Simulation summary

1. amorphous phase of InGaZnO₄ (3 K/ps quench), Ga atom (neighbours O at 1.82, 1.84 and 1.88 Å; nearest metal Ga at 2.58 Å; 1.98 Å from the defect) with the most spin in its sphere at an O vacancy (charge +1; the missing O was bonded to 3 Ga; nearest metals Ga at 1.8 Å, Ga at 2.0 Å, Ga at 2.4 Å, Ga at 2.8 Å and Zn at 3.4 Å): r2SCAN meta-GGA (remark: not checked against measurements; a learned potential made the glass; this method's Ga and In couplings were 30 to 70% too small in two measured radicals; the isotropic part lacks core polarization; this form is never the stable one in HSE06) a_iso for ⁶⁹Ga 1451 MHz, smallest-magnitude principal value of the ⁶⁹Ga hyperfine tensor 1372 MHz, gallium-69 principal hyperfine parameter A of intermediate magnitude 1376 MHz, ⁶⁹Ga hyperfine principal value (largest in magnitude) 1604 MHz
2. amorphous Ga₂O₃, Ga atom (neighbours O at 1.83, 1.89, 1.93, 2.02 and 2.07 Å; nearest metal Ga at 2.90 Å; 5.22 Å from the defect) at an O vacancy (charge +1; the missing O was bonded to 3 Ga; nearest metals Ga at 1.9 Å, Ga at 2.3 Å, Ga at 2.5 Å, Ga at 2.7 Å and Ga at 2.9 Å): r2SCAN meta-GGA (remark: not checked against measurements; a learned potential made the glass; the structure isn't a minimum in HSE06; this method's Ga and In couplings were 30 to 70% too small in two measured radicals; the isotropic part lacks core polarization; this form is never the stable one in HSE06) a_iso for ⁶⁹Ga 54.7 MHz, smallest-magnitude principal value of the ⁶⁹Ga hyperfine tensor 53.7 MHz, gallium-69 principal hyperfine parameter A of intermediate magnitude 53.9 MHz, ⁶⁹Ga hyperfine principal value (largest in magnitude) 56.6 MHz
3. In-Ga-O in the amorphous phase (In:Ga at. ratio 1:5), Ga atom (neighbours O at 1.88, 1.92, 1.93, 1.96 and 2.04 Å; nearest metal Ga at 2.87 Å; 5.18 Å from the defect) at interstitial H (charge 0; as a hydroxyl; nearest metals Ga at 2.1 Å, Ga at 2.4 Å, In at 2.7 Å, Ga at 2.7 Å and Ga at 3.3 Å): r2SCAN meta-GGA (remark: not checked against measurements; a learned potential made the glass; this method's Ga and In couplings were 30 to 70% too small in two measured radicals; the isotropic part lacks core polarization; this form is never the stable one in HSE06) a_iso for ⁶⁹Ga 92.9 MHz, smallest-magnitude principal value of the ⁶⁹Ga hyperfine tensor 89.8 MHz, gallium-69 principal hyperfine parameter A of intermediate magnitude 90.2 MHz, ⁶⁹Ga hyperfine principal value (largest in magnitude) 98.7 MHz
4. Ga-Zn-O in the amorphous phase (Ga:Zn at. ratio 5:1), Ga atom (neighbours O at 1.88, 1.88 and 1.89 Å; nearest metal Ga at 2.80 Å; 2.16 Å from the defect) with the most spin in its sphere at an O vacancy holding one H (charge 0; as H on metal; the missing O was bonded to 3 Ga; nearest metals Ga at 1.7 Å, Ga at 2.2 Å, Ga at 2.4 Å, Ga at 3.1 Å and Zn at 3.5 Å): r2SCAN meta-GGA (remark: not checked against measurements; a learned potential made the glass; this method's Ga and In couplings were 30 to 70% too small in two measured radicals; the isotropic part lacks core polarization; this form is never the stable one in HSE06) a_iso for ⁶⁹Ga 3804 MHz, smallest-magnitude principal value of the ⁶⁹Ga hyperfine tensor 3726 MHz, gallium-69 principal hyperfine parameter A of intermediate magnitude 3727 MHz, ⁶⁹Ga hyperfine principal value (largest in magnitude) 3958 MHz
5. Ga-Zn-O in the amorphous phase (Ga:Zn at. ratio 1:1), Ga atom (neighbours O at 1.82, 1.85, 1.86 and 1.93 Å; nearest metal Ga at 2.83 Å; 4.56 Å from the defect) at an O vacancy (charge +1; the missing O was bonded to 2 Ga and 1 Zn; nearest metals Ga at 1.8 Å, Zn at 2.1 Å, Ga at 2.6 Å, Zn at 3.2 Å and Ga at 3.5 Å): LAK on r2SCAN geometries (remark: not checked against measurements; a learned potential made the glass; the isotropic part lacks core polarization; this form is never the stable one in HSE06) a_iso for ⁶⁹Ga 87.7 MHz, smallest-magnitude principal value of the ⁶⁹Ga hyperfine tensor 83.8 MHz, gallium-69 principal hyperfine parameter A of intermediate magnitude 84.0 MHz, ⁶⁹Ga hyperfine principal value (largest in magnitude) 95.3 MHz
6. Ga-Zn-O in the amorphous phase (Ga:Zn at. ratio 2:1), Ga atom (neighbours O at 1.83, 1.85 and 1.89 Å; H at 2.00 Å; nearest metal Ga at 3.06 Å; 1.64 Å from the defect) at an O vacancy holding one H (charge 0; as H on metal; the missing O was bonded to 3 Ga; nearest metals Ga at 1.6 Å, Ga at 2.1 Å, Ga at 2.1 Å, Zn at 3.4 Å and Ga at 3.5 Å): HSE06 on r2SCAN geometries (remark: not checked against measurements; a learned potential made the glass; this method's Ga and In couplings were 30 to 70% too small in two measured radicals; the isotropic part lacks core polarization; this form is never the stable one in HSE06) a_iso for ⁶⁹Ga 1081 MHz, smallest-magnitude principal value of the ⁶⁹Ga hyperfine tensor 1037 MHz, gallium-69 principal hyperfine parameter A of intermediate magnitude 1040 MHz, ⁶⁹Ga hyperfine principal value (largest in magnitude) 1166 MHz